DFT results

With r²SCAN+rVV10, we obtain for orthorhombic SrYCuTeS$_2$ [Cmcm] (remark: has imaginary modes; without LO-TO splitting) a maximum zone-center phonon frequency (no LO-TO splitting) of 287 cm⁻¹.

With r²SCAN+U, we obtain for orthorhombic Ca$_2$VO$_4$ [Pbam] (remark: has imaginary modes; without LO-TO splitting) a maximum zone-center phonon frequency (no LO-TO splitting) of 713 cm⁻¹.

Calculations on triclinic Ag$_2$Cu(NO$_3$)$_4$ [P$\bar{1}$] with r²SCAN (remark: without LO-TO splitting) yield a maximum zone-center phonon frequency (no LO-TO splitting) of 1512 cm⁻¹.

With r²SCAN, we obtain for MgCr2SnSe6 [R3] (remark: without LO-TO splitting) a maximum zone-center phonon frequency (no LO-TO splitting) of 268 cm⁻¹.

With r²SCAN, we obtain for ε-Fe$_5$Al$_8$ (remark: without LO-TO splitting) a maximum zone-center phonon frequency (no LO-TO splitting) of 428 cm⁻¹.

Calculations on monoclinic Ag$_2$P$_2$O$_7$ [C2/c] with r²SCAN (remark: without LO-TO splitting) yield a maximum zone-center phonon frequency (no LO-TO splitting) of 1137 cm⁻¹.

With r²SCAN, we obtain for orthorhombic DyAsSe [Pnma] (remark: without LO-TO splitting) a maximum zone-center phonon frequency (no LO-TO splitting) of 200 cm⁻¹.

Calculations on orthorhombic SmPS [Pnma] with r²SCAN (remark: without LO-TO splitting) yield a maximum zone-center phonon frequency (no LO-TO splitting) of 430 cm⁻¹.

With r²SCAN, we obtain for MnGaCr4S8 [F-43m] (remark: without LO-TO splitting) a maximum zone-center phonon frequency (no LO-TO splitting) of 385 cm⁻¹.

With r²SCAN, we obtain for Bi2ZnTiO6 [Amm2] (remark: has imaginary modes; without LO-TO splitting) a maximum zone-center phonon frequency (no LO-TO splitting) of 714 cm⁻¹.

Calculations on Eu2MgSi2O7 [P-421m] with PBEsol+U (remark: without LO-TO splitting) yield a maximum zone-center phonon frequency (no LO-TO splitting) of 981 cm⁻¹.

With r²SCAN, we obtain for Ba2CuO2Se [P4/mmm] (remark: without LO-TO splitting) a maximum zone-center phonon frequency (no LO-TO splitting) of 423 cm⁻¹.

Calculations on monoclinic MgNiP$_2$O$_7$ [C2] with PBEsol+U (remark: without LO-TO splitting) yield a maximum zone-center phonon frequency (no LO-TO splitting) of 1110 cm⁻¹.

Calculations on orthorhombic Ga$_2$CrSbO$_8$ [Cmmm] with r²SCAN+U (remark: without LO-TO splitting) yield a maximum zone-center phonon frequency (no LO-TO splitting) of 815 cm⁻¹.

Calculations on trigonal MoOF [P3m1] with r²SCAN+U+rVV10 (remark: without LO-TO splitting) yield a maximum zone-center phonon frequency (no LO-TO splitting) of 509 cm⁻¹.

Calculations on orthorhombic MgFeGaO$_4$ [Imma] with r²SCAN+U (remark: without LO-TO splitting) yield a maximum zone-center phonon frequency (no LO-TO splitting) of 679 cm⁻¹.

With r²SCAN, we obtain for ThNCl [P4/nmm] (remark: without LO-TO splitting) a maximum zone-center phonon frequency (no LO-TO splitting) of 572 cm⁻¹.

Calculations on RbKAgF₆ [Cm, #8] with r²SCAN (remark: without LO-TO splitting) yield a maximum zone-center phonon frequency (no LO-TO splitting) of 584 cm⁻¹.

With r²SCAN+U, we obtain for monoclinic BaTi$_6$O$_{12}$ [C2/m] (remark: has imaginary modes; without LO-TO splitting) a maximum zone-center phonon frequency (no LO-TO splitting) of 802 cm⁻¹.

Calculations on orthorhombic lithium copper vanadate with r²SCAN (remark: without LO-TO splitting) yield a maximum zone-center phonon frequency (no LO-TO splitting) of 888 cm⁻¹.

Calculations on monoclinic Li$_2$Fe$_3$SnO$_8$ [Cc] with r²SCAN+U (remark: without LO-TO splitting) yield a maximum zone-center phonon frequency (no LO-TO splitting) of 723 cm⁻¹.

With r²SCAN, we obtain for monoclinic Ca$_2$Bi$_2$O$_2$S$_3$ [C2/m] (remark: without LO-TO splitting) a maximum zone-center phonon frequency (no LO-TO splitting) of 556 cm⁻¹.

Calculations on LiIO3 [P63] with r²SCAN (remark: without LO-TO splitting) yield a maximum zone-center phonon frequency (no LO-TO splitting) of 816 cm⁻¹. Experiment gives LiIO3 (P63) a highest zone-centre phonon of 848 cm⁻¹ (single crystal, E1 polar mode, Raman).

With r²SCAN, we obtain for Li3GaSiO5 [Pna21] (remark: without LO-TO splitting) a maximum zone-center phonon frequency (no LO-TO splitting) of 1047 cm⁻¹.